r2SCAN+rVV10 gives MgI2(0001) on top of RbErS2(0001) a W_sep of 0.160 J/m², a closest atomic contact across the interface of 3.87 angstrom and an interface dipole of 0.610 eV. r2SCAN+rVV10 with HSE06 band edges predicts that KH(100) grown on BiOI(001) has a valence-band edge of the film above that of the substrate of 1.90 eV and a conduction-band edge of the film above that of the substrate of 4.40 eV. r2SCAN+rVV10 gives CuAl2(110) on top of InSe(0001) [P-6m2] (remark: this method failed a lab check: work of separation) a W_sep of 0.405 J/m². r2SCAN+rVV10 with HSE06 band edges predicts that CuGaS2(110) grown on PbTi3O7(100) has a valence-band edge of the film above that of the substrate of 0.911 eV and a conduction-band edge of the film above that of the substrate of -0.192 eV. r2SCAN+rVV10 with HSE06 band edges predicts that R-3m B(10-11) on C2/m Lu2Si2O7(010) has a valence-band edge of the film above that of the substrate of 4.14 eV and a conduction-band edge of the film above that of the substrate of -0.529 eV. r2SCAN+rVV10 with HSE06 band edges predicts that the Pt(111)/ZrO2(−111) (baddeleyite structure) interface has an n-SBH of 2.26 eV. r2SCAN with HSE06 band edges gives Ta on top of GaSb(110) (remark: this method failed a lab check: a barrier's change between two contacts on one III–V crystal; this method failed a lab check: a barrier's change between two nitrides or other such compounds on Si or Ge) an n-SBH of 0.332 eV and a p-SBH of 0.205 eV. r2SCAN+rVV10 gives PrBr3(10-11) on top of MgTe2O5(010) a W_sep of 0.439 J/m², a closest atomic contact across the interface of 2.35 angstrom and an interface dipole of 1.06 eV. r2SCAN+rVV10 with HSE06 band edges predicts that NaBr(100) grown on RbDyO2(0001) (remark: 4f levels left out) has a valence-band edge of the film above that of the substrate of -4.38 eV and a conduction-band edge of the film above that of the substrate of -4.08 eV. r2SCAN+rVV10 gives WC(10-10) on top of trigonal La2O3(01-11), lattice match 3 (remark: this method failed a lab check: work of separation) a W_sep of 1.40 J/m². HSE06 with spin–orbit coupling predicts that the InP/Ga0.5In0.5As interface on a (110) InP substrate has a conduction-band edge of the second layer above that of the first layer of -0.295 eV, a valence-band edge of the first layer above that of the second layer of -0.446 eV, a computed Eg(first layer) of 1.38 eV and a computed Eg(second layer) of 0.644 eV. r2SCAN+rVV10 gives Gd3BiO3(100) on top of NaCl(100) a W_sep of 0.454 J/m², a closest atomic contact across the interface of 2.34 angstrom and an interface dipole of 1.11 eV. r2SCAN with HSE06 band edges predicts that a film of Zr3Ru on a-Al2O3 (remark: a learned potential made the glass; doubtful) has a p-SBH of 4.77 eV. r2SCAN+rVV10 predicts that a Ca(OH)2/SnSe2 heterobilayer has an adhesion energy of 11.7 meV/Å², an interlayer spacing of 2.40 angstrom and an interface dipole of -0.201 eV. r2SCAN+rVV10 gives 1L MoS2 on a TiN(110) electrode a Wad (unrelaxed) of 1.33 J/m², an interfacial spacing of 2.50 angstrom, a work function Φ of the contact of 3.07 eV and a vacuum-level shift ΔE_vac upon sheet adsorption of 1.48 eV. r2SCAN+rVV10 with HSE06 band edges predicts that Ti6O(10-10) on top of K2S(111), lattice match 2 (remark: this method failed a lab check: a barrier's change between two metals on one substrate) has an n-SBH of -0.154 eV and a p-SBH of 3.51 eV. r2SCAN+rVV10 gives an In2Se3-tet/WSi2N4 heterobilayer an adhesion energy of 16.1 meV/Å², an interlayer spacing of 3.36 angstrom and an interface dipole of 0.114 eV. r2SCAN+rVV10 with HSE06 band edges gives InVO4(010) grown on Y2SiO5(20-1) a valence-band edge of the film above that of the substrate of -0.421 eV and a conduction-band edge of the film above that of the substrate of -2.33 eV. r2SCAN+rVV10 gives I4/mmm HfH2(101) on I41/amd Sn(100) a W_sep of 1.93 J/m², a closest atomic contact across the interface of 2.78 angstrom and an interfacial contact potential of -0.271 eV. r2SCAN+rVV10 predicts that HfN(100) on top of TiB(210) has a W_sep of 3.92 J/m², a closest atomic contact across the interface of 2.30 angstrom and an interfacial contact potential of -1.92 eV. r2SCAN+rVV10 with HSE06 band edges gives cubic GaN(110) grown on CaPtF6(12-32) a valence-band edge of the film above that of the substrate of 2.62 eV and a conduction-band edge of the film above that of the substrate of 0.975 eV. r2SCAN with HSE06 band edges predicts that ZrGe2 on top of Ge(111) has an n-SBH of 0.481 eV and a p-SBH of 0.171 eV. r2SCAN+rVV10 gives tetragonal YSi2(001) on top of Sc2S3(111) (remark: this method failed a lab check: work of separation) a W_sep of 0.768 J/m². r2SCAN+rVV10 with HSE06 band edges gives an YOBr/W0.5Mo0.5Te2 heterobilayer (remark: this method failed a lab check: barrier for holes) a valence-band edge of the bottom layer above that of the top layer of 3.14 eV.